At the LAK on r2SCAN geometries level, an O atom (bonded to 1 In, 1 Ga and 2 Zn; to 1 In, 1 Ga and 1 Zn without the defect; 3.07 Å from the defect) at interstitial H (charge -1; as H on metal; nearest metals Ga at 1.7 Å, Zn at 1.7 Å, Ga at 3.0 Å, In at 3.3 Å and Ga at 3.4 Å) in amorphous InGaZnO4 (remark: such values missed their lab check; a learned potential made the glass; the structure isn't a minimum in HSE06; usually not the lowest form at this charge) shows a NQCC C_Q for ¹⁷O of -3.02 MHz.